Relaxed structures from a DFT study of interstitial Ga at the Frank partial of interstitial type in Si (Fd-3m)

They can include metastable forms and reference structures, such as a clean host or a free molecule. Learned potentials proposed many of the starting structures, and made any amorphous part.

The defect in the dipole's cell (GaSi624, charge -3), relaxed in r2SCAN:
625
Lattice="20.0514 -20.3168 -0.0005 20.2121 20.3168 -0.0013 0 0 15.3992" pbc="T T T"
Si 25.349 -12.415 0.021
Si 18.631 -9.757 0.02
Si 14.128 -9.102 0.004
Si 20.88 -9.028 0.04
Si 14.14 -6.722 0.043
Si 28.133 3.32 0.01
Si 25.594 6.807 0.041
Si 18.819 9.02 0.037
Si 21.07 9.769 0.016
Si 14.34 12.394 0.02
Si 25.364 -10.077 0.059
Si 27.653 -9.559 0.104
Si 27.647 -7.185 0.118
Si 20.905 -6.68 0.08
Si 29.92 -6.628 0.127
Si 23.183 -6.019 0.1
Si 16.374 -5.873 0.068
Si 23.224 -3.651 0.139
Si 16.393 -3.499 0.118
Si 11.811 -2.793 0.121
Si 18.67 -2.731 0.128
Si 21.057 2.748 0.114
Si 23.332 3.513 0.119
Si 16.47 3.605 0.138
Si 23.367 5.901 0.064
Si 16.516 5.98 0.098
Si 9.783 6.546 0.132
Si 18.797 6.668 0.077
Si 12.052 7.123 0.119
Si 12.051 9.499 0.101
Si 14.332 10.049 0.058
Si 29.926 -4.253 0.161
Si 25.506 -2.981 0.162
Si 18.728 -0.362 0.191
Si 21.002 0.375 0.191
Si 14.183 2.895 0.168
Si 9.761 4.153 0.177
Si 25.507 -0.577 0.306
Si 14.189 0.48 0.282
Si 11.928 -0.288 0.428
Si 29.331 1.361 0.374
Si 27.854 -0.418 0.502
Si 8.293 -1.334 1.47
Si 6.005 -1.135 1.595
Si 33.462 1.194 1.556
Si 19.708 -19.144 1.749
Si 35.745 -1.905 1.725
Si 33.615 -1.069 1.663
Si 5.941 1.126 1.65
Si 3.828 1.95 1.737
Si 37.77 1.986 1.732
Si 22.067 18.35 1.73
Si 19.917 19.161 1.748
Si 17.542 -15.987 1.84
Si 6.401 -4.759 1.841
Si 8.52 -3.625 1.844
Si 31.185 1.631 1.802
Si 22.132 16.009 1.833
Si 24.111 -16.069 1.87
Si 19.74 -15.204 1.856
Si 26.44 -13.267 1.945
Si 13.092 -13.104 1.888
Si 19.737 -12.873 1.9
Si 15.272 -12.174 1.901
Si 21.975 -12.157 1.921
Si 15.269 -9.823 1.935
Si 10.811 -9.525 1.9
Si 10.869 -7.159 1.894
Si 33.312 -4.733 1.89
Si 35.599 -4.22 1.863
Si 6.358 4.728 1.899
Si 33.358 4.903 1.88
Si 28.844 7.284 1.899
Si 22.223 9.028 1.943
Si 28.901 9.642 1.904
Si 24.45 9.892 1.922
Si 17.715 12.156 1.917
Si 24.453 12.25 1.885
Si 19.951 12.885 1.895
Si 26.637 13.232 1.867
Si 13.251 13.252 1.942
Si 19.935 15.218 1.851
Si 28.744 -10.468 2.033
Si 21.997 -9.823 1.962
Si 24.276 -9.212 1.988
Si 17.498 -8.997 1.952
Si 31.01 -7.544 2.041
Si 24.299 -6.854 2.024
Si 17.516 -6.639 1.992
Si 12.982 -5.994 1.976
Si 19.777 -5.884 2.01
Si 12.981 -3.568 2.039
Si 24.503 2.719 2.019
Si 19.909 3.526 2.044
Ga 26.787 3.612 1.999
Si 31.218 3.919 1.984
Si 19.945 5.892 2.003
Si 26.759 6.085 1.963
Si 13.123 6.196 2.047
Si 22.21 6.662 1.982
Si 15.404 6.822 2.02
Si 8.696 7.474 2.043
Si 15.425 9.185 1.984
Si 17.7 9.818 1.959
Si 10.965 10.404 2.031
Si 26.582 -6.254 2.051
Si 26.617 -3.857 2.09
Si 19.815 -3.522 2.05
Si 22.099 -2.809 2.065
Si 15.238 -2.719 2.052
Si 22.139 -0.434 2.119
Si 17.587 0.428 2.123
Si 17.619 2.803 2.065
Si 10.8 3.149 2.137
Si 13.082 3.793 2.083
Si 28.932 -3.368 2.206
Si 15.322 -0.329 2.179
Si 24.395 0.331 2.176
Si 10.882 0.717 2.429
Si 28.868 -1.028 2.573
Si 8.823 -0.065 3.332
Si 5.024 -1.925 3.542
Si 30.827 0.044 3.454
Si 34.552 1.959 3.494
Si 32.519 -1.587 3.631
Si 2.866 -1.159 3.643
Si 36.789 -1.13 3.648
Si 36.721 1.187 3.628
Si 7.144 1.594 3.569
Si 20.734 -18.345 3.675
Si 2.822 1.153 3.66
Si 18.883 18.364 3.668
Si 20.818 -16.003 3.775
Si 23.038 -15.272 3.797
Si 16.468 -15.213 3.781
Si 23.069 -12.96 3.842
Si 16.419 -12.887 3.819
Si 18.634 -12.092 3.832
Si 11.947 -10.183 3.835
Si 7.592 -7.682 3.806
Si 9.718 -6.514 3.812
Si 5.193 -4.212 3.757
Si 9.745 -4.133 3.795
Si 32.246 -3.887 3.826
Si 7.447 3.875 3.82
Si 34.515 4.253 3.781
Si 29.958 6.651 3.848
Si 32.104 7.778 3.817
Si 27.747 10.279 3.831
Si 21.068 12.111 3.824
Si 23.283 12.922 3.808
Si 16.618 12.965 3.835
Si 23.235 15.245 3.764
Si 16.632 15.283 3.787
Si 18.85 16.018 3.769
Si 25.352 -12.412 3.871
Si 25.369 -10.073 3.91
Si 18.64 -9.751 3.873
Si 14.104 -9.124 3.864
Si 20.891 -9.015 3.891
Si 14.132 -6.736 3.902
Si 20.919 -6.664 3.93
Si 16.367 -5.879 3.921
Si 23.347 3.505 3.936
Si 29.914 4.283 3.878
Si 23.368 5.896 3.904
Si 16.517 5.979 3.947
Si 18.798 6.667 3.924
Si 25.591 6.809 3.875
Si 18.819 9.02 3.886
Si 25.597 9.193 3.864
Si 21.07 9.768 3.864
Si 14.333 10.048 3.907
Si 14.342 12.393 3.868
Si 27.656 -9.554 3.955
Si 27.66 -7.179 3.974
Si 29.943 -6.662 4.009
Si 23.2 -5.988 3.95
Si 23.247 -3.612 3.987
Si 16.39 -3.502 3.971
Si 25.535 -2.911 4.014
Si 11.81 -2.791 3.974
Si 18.666 -2.733 3.978
Si 18.727 -0.362 4.041
Si 21.001 0.373 4.034
Si 21.064 2.747 3.975
Si 27.938 2.784 3.956
Si 14.183 2.894 4.016
Si 16.47 3.605 3.987
Si 9.763 4.153 4.028
Si 9.785 6.545 3.983
Si 12.053 7.122 3.97
Si 12.053 9.498 3.954
Si 29.964 -4.301 4.082
Si 25.537 -0.488 4.121
Si 14.188 0.48 4.132
Si 11.927 -0.288 4.278
Si 27.816 0.245 4.279
Si 8.29 -1.331 5.322
Si 6.002 -1.133 5.444
Si 33.642 1.168 5.443
Si 31.347 1.359 5.387
Si 33.732 -1.096 5.539
Si 5.94 1.127 5.499
Si 19.702 -19.144 5.588
Si 35.834 -1.94 5.596
Si 3.827 1.951 5.585
Si 37.762 1.986 5.564
Si 22.06 18.353 5.574
Si 19.907 19.161 5.591
Si 24.113 -16.069 5.718
Si 17.556 -15.987 5.695
Si 19.751 -15.203 5.709
Si 13.063 -13.176 5.729
Si 15.247 -12.206 5.745
Si 10.871 -7.164 5.747
Si 6.401 -4.754 5.694
Si 33.335 -4.742 5.748
Si 35.626 -4.244 5.72
Si 8.519 -3.622 5.698
Si 31.183 3.678 5.713
Si 6.359 4.728 5.748
Si 33.299 4.811 5.707
Si 24.451 12.256 5.742
Si 19.95 12.884 5.743
Si 26.634 13.238 5.725
Si 19.935 15.218 5.698
Si 22.13 16.012 5.68
Si 26.441 -13.266 5.795
Si 19.745 -12.87 5.751
Si 21.982 -12.151 5.771
Si 15.259 -9.847 5.783
Si 22.005 -9.816 5.812
Si 10.795 -9.529 5.756
Si 24.283 -9.199 5.836
Si 17.49 -9.006 5.8
Si 17.515 -6.644 5.841
Si 12.976 -5.991 5.829
Si 26.732 6.026 5.801
Si 22.21 6.657 5.825
Si 28.805 7.273 5.769
Si 22.22 9.025 5.793
Si 15.426 9.185 5.833
Si 28.887 9.632 5.763
Si 17.701 9.818 5.806
Si 24.442 9.899 5.78
Si 17.714 12.157 5.763
Si 13.262 13.245 5.798
Si 28.747 -10.467 5.883
Si 31.022 -7.559 5.912
Si 24.308 -6.837 5.871
Si 26.591 -6.228 5.896
Si 19.778 -5.882 5.858
Si 26.626 -3.822 5.93
Si 12.982 -3.567 5.89
Si 19.817 -3.519 5.898
Si 22.104 -2.797 5.914
Si 15.236 -2.717 5.902
Si 24.491 2.732 5.883
Si 17.617 2.803 5.916
Si 19.904 3.526 5.893
Si 26.757 3.572 5.859
Si 13.085 3.79 5.933
Si 19.943 5.891 5.852
Si 13.125 6.191 5.896
Si 15.405 6.821 5.87
Si 8.697 7.475 5.893
Si 10.972 10.393 5.893
Si 28.908 -3.202 5.991
Si 22.137 -0.421 5.967
Si 15.32 -0.328 6.029
Si 24.403 0.336 6.015
Si 17.583 0.428 5.971
Si 10.801 3.148 5.987
Si 28.817 -0.762 6.279
Si 10.882 0.717 6.28
Si 8.821 -0.061 7.182
Si 30.837 0.069 7.22
Si 5.016 -1.919 7.391
Si 7.139 1.595 7.42
Si 34.632 1.957 7.391
Si 20.729 -18.345 7.52
Si 32.521 -1.582 7.451
Si 2.856 -1.159 7.493
Si 36.829 -1.136 7.521
Si 2.817 1.153 7.506
Si 36.783 1.18 7.495
Si 18.913 18.357 7.533
Si 20.828 -16.003 7.625
Si 23.045 -15.271 7.647
Si 16.459 -15.213 7.622
Si 5.189 -4.205 7.606
Si 9.752 -4.133 7.644
Si 34.503 4.249 7.614
Si 16.646 15.271 7.646
Si 23.23 15.252 7.613
Si 18.861 16.013 7.623
Si 23.074 -12.958 7.691
Si 16.417 -12.889 7.662
Si 25.356 -12.407 7.72
Si 18.633 -12.093 7.678
Si 11.946 -10.201 7.673
Si 18.639 -9.751 7.72
Si 14.098 -9.131 7.707
Si 20.891 -9.014 7.739
Si 7.596 -7.684 7.656
Si 14.132 -6.741 7.746
Si 9.716 -6.512 7.658
Si 32.249 -3.877 7.666
Si 7.444 3.874 7.67
Si 29.948 4.19 7.651
Si 29.976 6.58 7.656
Si 25.58 6.767 7.728
Si 32.097 7.754 7.65
Si 18.817 9.021 7.736
Si 25.604 9.168 7.699
Si 21.067 9.767 7.713
Si 27.739 10.277 7.681
Si 21.065 12.111 7.673
Si 14.349 12.389 7.722
Si 23.275 12.932 7.656
Si 16.626 12.955 7.69
Si 25.373 -10.066 7.758
Si 27.661 -9.545 7.801
Si 27.66 -7.165 7.816
Si 20.919 -6.663 7.778
Si 29.928 -6.596 7.83
Si 23.2 -5.984 7.797
Si 16.365 -5.881 7.768
Si 23.244 -3.609 7.836
Si 16.389 -3.504 7.818
Si 11.81 -2.786 7.824
Si 18.664 -2.734 7.826
Si 21.057 2.744 7.822
Si 27.896 2.814 7.809
Si 23.335 3.514 7.806
Si 16.474 3.606 7.84
Si 23.35 5.896 7.761
Si 16.518 5.98 7.798
Si 9.784 6.542 7.832
Si 18.798 6.668 7.774
Si 12.056 7.11 7.82
Si 12.058 9.48 7.804
Si 14.336 10.044 7.758
Si 29.941 -4.199 7.875
Si 25.53 -2.907 7.861
Si 18.72 -0.364 7.888
Si 20.99 0.372 7.882
Si 14.186 2.896 7.869
Si 9.76 4.151 7.877
Si 25.517 -0.484 7.972
Si 14.192 0.483 7.984
Si 11.931 -0.285 8.129
Si 27.775 0.282 8.113
Si 8.287 -1.329 9.168
Si 31.366 1.378 9.154
Si 5.998 -1.132 9.294
Si 33.653 1.16 9.294
Si 19.726 -19.145 9.449
Si 35.818 -1.94 9.443
Si 33.709 -1.104 9.386
Si 5.933 1.128 9.35
Si 3.818 1.95 9.436
Si 37.794 1.987 9.431
Si 22.069 18.354 9.435
Si 17.56 -15.986 9.534
Si 6.399 -4.75 9.54
Si 8.518 -3.619 9.541
Si 31.179 3.677 9.548
Si 33.295 4.811 9.541
Si 22.133 16.013 9.535
Si 19.919 19.16 9.458
Si 24.111 -16.071 9.57
Si 19.754 -15.202 9.552
Si 26.44 -13.268 9.643
Si 13.063 -13.177 9.566
Si 19.747 -12.87 9.596
Si 15.247 -12.207 9.587
Si 21.983 -12.151 9.618
Si 15.257 -9.848 9.625
Si 10.795 -9.537 9.59
Si 17.489 -9.007 9.646
Si 10.874 -7.17 9.585
Si 33.33 -4.738 9.595
Si 35.623 -4.246 9.566
Si 6.358 4.727 9.598
Si 28.825 7.231 9.588
Si 22.217 9.027 9.642
Si 28.899 9.602 9.589
Si 24.441 9.896 9.61
Si 17.717 12.153 9.619
Si 24.45 12.256 9.578
Si 19.952 12.882 9.596
Si 13.258 13.249 9.643
Si 26.63 13.244 9.565
Si 19.94 15.216 9.553
Si 28.745 -10.469 9.728
Si 22.004 -9.817 9.66
Si 24.282 -9.2 9.683
Si 31.016 -7.555 9.72
Si 24.305 -6.838 9.718
Si 17.513 -6.646 9.687
Si 26.588 -6.231 9.742
Si 12.978 -5.992 9.671
Si 19.775 -5.884 9.705
Si 12.985 -3.568 9.735
Si 19.812 -3.521 9.746
Si 24.483 2.729 9.746
Si 26.736 3.588 9.722
Si 19.941 5.892 9.705
Si 26.73 6.029 9.663
Si 13.125 6.19 9.749
Si 22.204 6.66 9.684
Si 15.405 6.82 9.721
Si 8.695 7.473 9.74
Si 15.426 9.183 9.685
Si 17.701 9.816 9.66
Si 10.968 10.396 9.721
Si 26.622 -3.824 9.773
Si 28.902 -3.185 9.824
Si 22.097 -2.801 9.762
Si 15.239 -2.717 9.751
Si 22.118 -0.424 9.815
Si 17.591 0.429 9.826
Si 17.623 2.803 9.769
Si 10.799 3.148 9.837
Si 19.915 3.527 9.75
Si 13.082 3.79 9.784
Si 15.326 -0.327 9.88
Si 24.372 0.33 9.862
Si 28.797 -0.733 10.113
Si 10.881 0.717 10.129
Si 8.82 -0.063 11.03
Si 30.835 0.114 10.995
Si 5.023 -1.92 11.244
Si 34.633 1.959 11.24
Si 32.485 -1.573 11.297
Si 36.781 1.179 11.344
Si 7.14 1.595 11.268
Si 20.728 -18.345 11.387
Si 2.865 -1.157 11.35
Si 36.805 -1.137 11.374
Si 2.818 1.155 11.367
Si 34.518 4.255 11.444
Si 18.895 18.358 11.387
Si 20.817 -16.004 11.478
Si 23.037 -15.274 11.497
Si 16.47 -15.211 11.46
Si 23.067 -12.963 11.541
Si 16.421 -12.887 11.504
Si 18.634 -12.094 11.523
Si 11.95 -10.193 11.511
Si 7.595 -7.683 11.488
Si 9.717 -6.511 11.494
Si 5.191 -4.208 11.457
Si 9.748 -4.132 11.487
Si 32.237 -3.877 11.511
Si 7.445 3.875 11.52
Si 29.966 4.196 11.501
Si 29.989 6.587 11.496
Si 32.108 7.764 11.489
Si 25.597 9.199 11.535
Si 27.747 10.278 11.503
Si 21.068 12.112 11.525
Si 23.28 12.925 11.502
Si 16.621 12.958 11.541
Si 23.234 15.247 11.463
Si 16.642 15.274 11.496
Si 18.858 16.013 11.473
Si 25.349 -12.416 11.568
Si 25.364 -10.077 11.605
Si 18.637 -9.753 11.566
Si 27.652 -9.559 11.648
Si 14.103 -9.127 11.551
Si 20.887 -9.019 11.587
Si 14.135 -6.738 11.59
Si 20.912 -6.67 11.626
Si 29.927 -6.652 11.646
Si 23.19 -5.998 11.646
Si 16.368 -5.879 11.616
Si 27.913 2.807 11.644
Si 23.357 5.904 11.615
Si 16.517 5.979 11.649
Si 18.797 6.669 11.627
Si 25.573 6.815 11.568
Si 18.818 9.021 11.588
Si 12.051 9.498 11.65
Si 21.068 9.768 11.565
Si 14.333 10.047 11.607
Si 14.343 12.391 11.57
Si 27.647 -7.186 11.66
Si 29.942 -4.287 11.661
Si 23.231 -3.623 11.683
Si 16.392 -3.502 11.668
Si 25.515 -2.938 11.709
Si 11.81 -2.788 11.668
Si 18.668 -2.732 11.678
Si 18.732 -0.361 11.745
Si 21.009 0.374 11.747
Si 21.073 2.747 11.683
Si 14.182 2.894 11.717
Si 23.361 3.518 11.681
Si 16.468 3.605 11.686
Si 9.761 4.152 11.727
Si 9.783 6.545 11.681
Si 12.052 7.122 11.668
Si 25.472 -0.514 11.806
Si 14.19 0.481 11.831
Si 27.703 0.23 11.946
Si 11.929 -0.287 11.976
Si 31.367 1.41 12.941
Si 8.293 -1.332 13.018
Si 6.005 -1.133 13.146
Si 33.643 1.163 13.134
Si 33.662 -1.1 13.244
Si 5.941 1.127 13.201
Si 19.702 -19.144 13.308
Si 35.782 -1.933 13.298
Si 3.828 1.951 13.289
Si 37.761 1.985 13.296
Si 22.065 18.352 13.284
Si 19.913 19.161 13.306
Si 24.11 -16.068 13.42
Si 17.539 -15.987 13.39
Si 19.737 -15.208 13.406
Si 13.081 -13.156 13.405
Si 19.733 -12.878 13.448
Si 15.262 -12.198 13.431
Si 10.805 -9.525 13.432
Si 10.869 -7.159 13.428
Si 6.402 -4.758 13.388
Si 33.323 -4.738 13.439
Si 35.615 -4.241 13.415
Si 8.521 -3.624 13.39
Si 31.228 3.718 13.397
Si 6.358 4.728 13.449
Si 33.332 4.832 13.369
Si 28.851 7.27 13.426
Si 28.896 9.633 13.426
Si 24.452 12.256 13.429
Si 19.951 12.884 13.446
Si 26.637 13.234 13.412
Si 19.936 15.217 13.404
Si 22.132 16.009 13.384
Si 26.439 -13.266 13.494
Si 21.969 -12.166 13.469
Si 15.264 -9.839 13.471
Si 21.987 -9.836 13.51
Si 24.262 -9.231 13.533
Si 17.495 -9.003 13.494
Si 17.517 -6.641 13.536
Si 12.98 -5.992 13.517
Si 26.79 3.688 13.514
Si 26.732 6.102 13.489
Si 22.208 6.663 13.539
Si 22.22 9.029 13.492
Si 15.424 9.185 13.535
Si 17.7 9.819 13.51
Si 24.444 9.901 13.464
Si 17.714 12.157 13.47
Si 13.252 13.25 13.492
Si 28.743 -10.466 13.579
Si 31.007 -7.538 13.581
Si 24.273 -6.88 13.567
Si 26.548 -6.294 13.591
Si 19.78 -5.882 13.556
Si 26.57 -3.915 13.617
Si 12.982 -3.567 13.582
Si 19.82 -3.516 13.598
Si 28.862 -3.412 13.592
Si 22.109 -2.799 13.617
Si 15.238 -2.718 13.599
Si 24.539 2.745 13.621
Si 17.613 2.802 13.612
Si 19.899 3.527 13.593
Si 13.082 3.793 13.633
Si 19.943 5.892 13.554
Si 13.123 6.195 13.597
Si 15.403 6.822 13.57
Si 8.695 7.476 13.591
Si 10.964 10.408 13.577
Si 22.157 -0.416 13.683
Si 15.322 -0.329 13.728
Si 24.436 0.333 13.741
Si 17.586 0.428 13.674
Si 10.8 3.149 13.687
Si 28.695 -1.076 13.774
Si 10.883 0.717 13.978
Si 30.642 -0.107 14.493
Si 8.824 -0.065 14.881
Si 5.025 -1.925 15.092
Si 32.405 -1.569 15.143
Si 7.145 1.594 15.12
Si 34.564 1.967 15.103
Si 20.733 -18.345 15.231
Si 2.867 -1.16 15.196
Si 36.796 -1.13 15.216
Si 2.821 1.153 15.212
Si 36.728 1.185 15.208
Si 18.888 18.362 15.234
Si 20.817 -16.004 15.326
Si 23.037 -15.273 15.348
Si 16.445 -15.213 15.322
Si 7.595 -7.688 15.344
Si 5.193 -4.212 15.305
Si 9.746 -4.135 15.339
Si 34.481 4.264 15.316
Si 32.184 7.851 15.343
Si 23.235 15.245 15.314
Si 16.632 15.283 15.349
Si 18.851 16.016 15.323
Si 23.066 -12.962 15.392
Si 16.408 -12.887 15.362
Si 18.625 -12.098 15.378
Si 11.974 -10.131 15.364
Si 9.721 -6.518 15.35
Si 32.224 -3.882 15.353
Si 7.446 3.875 15.37
Si 30.157 4.473 15.359
Si 30.071 6.782 15.355
Si 25.6 9.192 15.388
Si 27.755 10.27 15.365
Si 21.068 12.112 15.374
Si 23.282 12.923 15.355
Si 16.618 12.965 15.392
